First-principles data

Q: What does r2SCAN give for Na12Nb4O15(O2) in P1, No. 1?
A: The E_ST(h⁺) is 1.74 eV and the self-trapped hole (STH) level above E_v is 3.27 eV.

Task: estimate the r2SCAN result for a (1 1 -2)-oriented surface of Ba2Ca3Si2N6 in C2/m, No. 12.
Answer: γ_surf 0.71 J m-2

Q: What does HSE06+D3 give for RbMgAs in P4/nmm, No. 129?
A: The enthalpy of formation is -0.82 eV atom⁻¹.

Q: What does r2SCAN+rVV10 give for C15 LaRu2 in Fd-3m, No. 227 (remark: the magnetic order is undecided)?
A: The net magnetic moment μ is 0.10 μ_B/atom.

Q: What does r2SCAN+U ΔSCF, scaled to measurement give for Ca4H5(NH)(NH2) in C2/m (site: Ca1)?
A: The estimated lowest 4f→5d absorption energy of Ce³⁺ is 1.78 eV.

Q: What does r2SCAN give for NaW3C2N2 in P63/mmc, No. 194?
A: The enthalpy of formation is -0.37 eV atom⁻¹.

Q: What does HSE06 give for Lu3Ga5O12 (LuGG) in Ia-3d, No. 230?
A: The enthalpy of formation is -2.64 eV atom⁻¹.

Task: estimate the DD-r2SCANH with spin-orbit coupling result for SrZnO2 in P3121.
Answer: DD-r2SCANH minimum direct gap minus fundamental gap 0.00 eV